First-principles data

Q: What does r2SCAN+rVV10//rev-vdW-DF2 give for the reaction Ni(iPr-dad)2* → Ni(iPr-dad)* + iPr-dad* on Ni/Si-terminated NiSi(111) precovered with 2.6 H per nm² (1.54 nm² cell, iPr-dad: 1,4-diisopropyl-1,4-diazabutadiene) (remark: the same calculation in rev-vdW-DF2 missed its lab check on clean surfaces' barriers; the layer rearranges into a higher form than its reference, and a lower one may exist; any barrier to entering the layer is left out; DFT didn't follow the whole path; the saddle is mainly another motion than the bond's breaking)?
A: The E_TS relative to the gas-phase reactant is -0.60 eV.

Task: estimate the r2SCAN+rVV10//rev-vdW-DF2 result for the cyclo[CH2CH2CH2CH2CH2](a) → cyclo[CH2CH2CH2CH2CH](a) + H(a) step on a Mo5Si3(110) slab with Si termination (remark: the same calculation in rev-vdW-DF2 missed its lab check).
Answer: transition-state energy relative to the adsorbed reactant 1.02 eV and E_TS relative to the gas-phase reactant 0.55 eV

Q: What does HSE06 give for vanadium replacing Si next to the C vacancy in 4H-SiC (space group P6_3mc, hexagonal) (4H polytype, charge +2, spin 1/2, on the hexagonal site of C and the quasi-cubic site of Si, about Cs symmetry, nucleus: C with 4 Si at 1.86 to 1.97 Å, 2.85 Å from the atom with the most spin)?
A: The ¹³C isotropic hyperfine parameter a_iso is 9.10 MHz, the ¹³C anisotropic hyperfine parameter b (A∥ = a + 2b) is 2.59 MHz, the N↑ − N↓ in the atom's Voronoi cell is 0.017 electrons, the local s-channel spin population (PAW-sphere projection) is 0.002 electrons and the atomic p spin population ρ_p (PAW sphere) is 0.009 electrons.

Task: estimate the ωB97M-V/SMD//B3LYP-D4 result for the second transition state in the aqueous oxidation of the Si-Sb bond of Si(OH)3-SbH2 (a cluster model of antimony-doped silicon) by H2O2 (3 further explicit waters, etchant at 1 mol/L, multistep oxidation; at this point: Sb-O forms, Si-Sb breaks, O-O breaks and H transfer).
Answer: WBI of the Si–Sb bond to the leaving group 0.61, IAO partial charge of the central Si 1.63 e and q_IAO(leaving Sb) 0.05 e

Q: What does r2SCAN+rVV10 give for wurtzite Al0.86Sc0.14N(0001) sandwiched between short-circuited N-terminated WN(0001) electrodes (8 cation planes thick, ordered alloy with zigzag chains of the rarer cation, NiAs-type WN strained to fit the film, abrupt single-domain model, at the interface that the polarization points toward) (remark: not checked against measurements; an electrode reconstructed)?
A: The 2D density of Al(film)···W(electrode) close contacts is 9.9 per nm², the minimum distance between Al in the film and W in the electrode is 3.16 angstrom, the avg. contact length, film Al to electrode W is 3.28 angstrom, the 2D density of Sc(film)···W(electrode) close contacts is 4.9 per nm², the minimum distance between Sc in the film and W in the electrode is 3.32 angstrom and the avg. contact length, film Sc to electrode W is 3.33 angstrom.

Task: estimate the HSE06 at r2SCAN's lattice result for Mg replacing Hf next to N replacing O in HfO2 (space group Pca2_1, orthorhombic) (charge +3, at a 3-fold site of O, C1 symmetry, local vibrational mode: the 3rd highest of 3) (remark: its lab check passed, but had no case like this).
Answer: wave number within the harmonic approximation 888 cm⁻¹

Task: estimate the RPBE//r2SCAN+rVV10 result for the ligand transfer F* + SiCl2(CH3)2 → Cl* + SiFCl(CH3)2, which hands Cl to a top Al atom (originally bonded to 2 O and 2 F) on a-Al2O3 with 7.2 F/nm² (periodic surface cell, 1.11 nm² in area) (remark: not checked against measurements; one patch of a glass that a learned potential made; the surface is metastable, as it has a lower form).
Answer: energy of the most stable bound state found, relative to the separated reactants -0.42 eV and E(separated products) − E(most strongly bound state found) 0.30 eV

Q: What does r²SCAN give for Be replacing Ga next to Se replacing As in zincblende GaAs (charge 0, atom: Be with 3 As at 2.28 Å and 1 Se at 2.39 Å, part of the defect)?
A: The ground-state Bader charge of Be is 1.55 e.

Q: What does LDA on r2SCAN+rVV10 geometries give for a free-standing (001) film of 6 cation layers cut from antipolar orthorhombic (Pbca) ZrO2 (indexed on a 10.1 × 5.3 × 5.1 Å cell, with 2 × (O replaced by 2 F) on each face per 53 Å² cell) (remark: not checked against measurements; the bare film is only metastable)?
A: The reaction energy relative to the bare film per O replaced by 2 F, consuming HF and releasing H2O (negative if favorable) is -3.069 eV.

Task: estimate the r2SCAN+rVV10 result for the etch step (*Ge)(*Si)(*SiH)Ge(OH) + H2O(g) + H2O(g) → (*Ge)(*Si)Ge(OH)2 + *SiH2 + H2O(g) (H2O breaking the Ge-Si dimer bond, with a second H2O as the proton's relay) on H-terminated Si0.5Ge0.5(100)-(2×1) with one H per dimer atom (reactive Ge (initial bond lengths to O, Si, Si, Ge of 1.81, 2.40, 2.48, 2.45 Å), scission of the 2.48 Å bond, 1.22 nm² supercell) (remark: one random arrangement of the alloy).
Answer: length of the newly formed Ge–O bond in the product 1.80 angstrom and length of the newly formed Si–H bond in the product 1.48 angstrom

Q: What does r2SCAN+rVV10 give for (2,4-dimethylpentadienyl)(ethylcyclopentadienyl)ruthenium adsorbed on bare RuO2(110) (molecular adsorbate, areal density 0.85 nm⁻²) (remark: partly dissociated, with a bond stretched by over 18%; the slab's magnetism is unchecked; the slab's magnetism is probably much exaggerated)?
A: The shortest Ru(adsorbate)-O(surface) bond length is 2.10 angstrom, the shortest C(adsorbate)-O(surface) bond length is 1.41 angstrom, the largest adsorption-induced change in Ru-C bond length is 1.134 angstrom, the largest-magnitude change in C-C bond length on adsorption (signed) is 0.078 angstrom and the largest adsorption-induced change in C-H bond length is 0.019 angstrom.

Q: What does r2SCAN molecular dynamics give for a recoiling S atom in MoS2 (2H phase, CN = 3 (Mo), 150-atom supercell, T = 0 K, r2SCAN+rVV10 lattice parameters, v₀ ∥ [0.8 -1 0.2 -0.14], 60° from a bond axis, miss distance 1.4 Å to the S atom 2.8 Å ahead, single MD trajectory, 13.1 eV PKA)?
A: The time of maximum E_pot is 100.2 fs, the distance between the recoiling atom and its original site at the time of maximum PE is 4.14 angstrom, the minimum Mo–Mo distance reached in the cell is 2.94 angstrom, the minimum Mo–S pair separation r_min attained in the simulation box is 2.08 angstrom and the minimum S–S distance reached in the cell is 1.80 angstrom.

Q: What does LAK on r2SCAN geometries give for an In atom (bonded to 6 O; 3.18 Å from the defect) at interstitial H (charge +1; as a hydroxyl; nearest metals In at 2.3 Å, Ga at 2.4 Å, Ga at 2.7 Å, In at 3.0 Å and In at 3.2 Å) in indium gallium oxide (amorphous, 2 In per 1 Ga) (remark: such values missed their lab check, which had only other elements; a learned potential made the glass)?
A: The ¹¹⁵In C_Q is 210 MHz.

Q: What does HSE06 give for oxygen vacancy near the HfO2/GaN(0001) interface (1.5 Å inside the a-HfO2 layer, measured from interface 2 with the N-face (000-1) of GaN, site bonded to 3 Hf atoms) (remark: one site in one model; one charge is only metastable; the glass itself may hold the carrier; this method missed its lab check)?
A: The thermodynamic charge-state transition energy (-1/-2) from the valence band top of GaN is 4.02 eV, the thermodynamic transition level (-1/-2), energy below the conduction band edge of GaN is -0.81 eV, the (-1/-2) charge transition level above the VBM of amorphous HfO2 is 4.78 eV and the trap level (-1/-2) below E_C of a-HfO2 is 0.78 eV.

Task: estimate the DD-PBE0 on HSE06 geometries result for Y replacing Hf next to an interstitial H atom in HfZrO4 (space group Pc, monoclinic) (polar orthorhombic phase, Hf and Zr in alternate (001) planes, charge -1, spin 1/2, about C1 symmetry, nucleus: Hf with 7 O at 2.06 to 2.20 Å, 3.38 Å from the atom with the most spin) (remark: hardly checked against measurements for such a metal; this charge is never the stable one; the isotropic part lacks core polarization).
Answer: isotropic component of the ¹⁷⁷Hf hyperfine tensor -5.59 MHz and axial part (A∥ − A_iso)/2 of the ¹⁷⁷Hf hyperfine tensor 1.59 MHz

Q: What does transition-state theory on r2SCAN+rVV10 give for the reaction O-SiHMe(OEt)* + H2O → O-SiHMe(OH)* + EtOH (co-reactant's ligand exchange; following O-H* + SiHMe(OEt)2 → O-SiHMe(OEt)* + EtOH; the grafted Si is bonded to one O of the surface) on α-cristobalite SiO2(101) surface with 4.9 single silanol groups/nm² (simulation box cross-sectional area: 1.63 nm2) (remark: this method missed its lab check on barriers; a higher saddle may lie on the way)?
A: The base-10 log of the elementary-step rate constant, in s⁻¹, from the adsorbed initial state at 300 °C is 2.1 and the base-10 log of the elementary-step rate constant, in s⁻¹, from the adsorbed initial state at 400 °C is 3.4.

Q: What does r²SCAN give for interstitial H in amorphous In-Sn-Zn oxide (In:Sn:Zn = 1:1:1) (charge -1, as a hydroxyl whose O is bonded to Sn at 2.00 Å, Zn at 2.10 Å, with the next O 1.56 Å from H) (remark: a learned potential made the glass; this method's wavenumbers just missed their lab check)?
A: The harmonic O–H stretch wavenumber is 3127 cm⁻¹, the r(O–H) is 0.991 angstrom and the Bader atomic charge of H is 0.61 e.

Task: estimate the HSE06 ΔSCF on r2SCAN+rVV10 geometries result for a Sn atom (in C4H13N2OSn; bonded to O and 2 N, and to 3 O of the surface) of the adsorbed product of the step O-Sn(NMe2)3* + H2O → O-Sn(NMe2)2(OH)* + HNMe2 (earlier: Sn(NMe2)4 binds at O-H and loses NMe2 as HNMe2) on non-crystalline InGaZnO4 carrying 6.9 OH per nm² of surface (θ = 0.86 nm⁻²) (remark: not checked against measurements; one small patch, and a learned potential made the glass; the surface is metastable, as it has a lower form; the product may have lower forms).
Answer: core-level Sn 3d5/2 binding-energy shift relative to Sn bonded to 4 N in gaseous Sn(NMe2)4 -0.68 eV

Q: What does PBEsol give for ML NbOF2 (structure type: NbOI2) (in a form with the cell's two metals shifted opposite ways, on the polar form's lattice) (remark: not checked against measurements)?
A: The energy referenced to the polar configuration is -2.89 meV per 8-atom cell.

Q: What does binary-encounter-Bethe (BEB) theory on G0W0 levels//ωB97X-D3(BJ) give for gaseous Hf(OMe)4(py) (name: tetramethoxo(pyridine)hafnium) (remark: not checked against measurements)?
A: The σ_ion (total, electron impact, 10 eV) is 0.191 Å², the σ_ion (total, electron impact, 12 eV) is 2.08 Å², the σ_ion (total, electron impact, 15 eV) is 5.58 Å², the σ_ion (total, electron impact, 20 eV) is 13.7 Å², the σ_ion (total, electron impact, 30 eV) is 25.6 Å² and the σ_ion (total, electron impact, 50 eV) is 35.8 Å².

Task: estimate the rev-vdW-DF2 result for a 6-atom Sn cluster on monolayer 1T-SnS2 (unreacted with the surface) (remark: the same calculation in r2SCAN+rVV10 missed its lab check).
Answer: total energy difference, heaped or upright configuration minus flat-lying configuration 0.39 eV

Task: estimate the r2SCAN ΔSCF on HSE06 geometries result for a Ga atom (bonded to 5 O at 1.85 to 2.13 Å; 2.7 Å from the defect's centre; 4.3 Å into the amorphous InGaZnO4 from the interface) at an O vacancy with added F (charge +1; 1.9 Å into the amorphous InGaZnO4 from the interface) in a stack of a-SiO2/a-InGaZnO4 stack (model 2) (remark: atoms' shifts narrowly missed their lab check; one small model of the interface).
Answer: Ga 2p core-level shift (CLS) referenced to the same atom in the defect-free cell 0.41 eV

Q: What does DD-PBE0 on HSE06 geometries give for Ca replacing Al next to Zr replacing Al in wurtzite AlN (space group P6_3mc, hexagonal) (charge +1, spin 1/2, about C1 symmetry, nucleus: N with 3 Al at 1.90 to 1.94 Å and 1 Ca at 2.19 Å, with the most spin)?
A: The ¹⁴N Fermi contact hyperfine constant is 24.0 MHz, the ¹⁴N anisotropic hyperfine constant b (A∥ = a + 2b) is 35.6 MHz, the ¹⁴N nuclear quadrupole coupling constant is 4.97 MHz and the N↑ − N↓ in the atom's Voronoi cell is 0.744 electrons.

Q: What does LAK ΔSCF on r2SCAN geometries give for an In atom (with a share of the trapped electrons; neighbours O at 2.15, 2.20, 2.21 and 2.29 Å; nearest metal In at 2.78 Å; 3.07 Å from the defect) at interstitial H (charge -1; as a hydroxyl; nearest metals In at 2.5 Å, In at 2.6 Å, In at 2.7 Å, In at 2.9 Å and In at 3.0 Å) in In2O3 in the amorphous phase (remark: not checked against measurements; a learned potential made the glass; it may ionize in a larger cell; metals trap two of the electrons, and in HSE06 such forms are almost never as stable as charge +1; without the cell's charged background, about 0.2 eV higher per unit of positive charge)?
A: The In 3d BE shift vs. mean In BE of the defect-free film is -0.31 eV.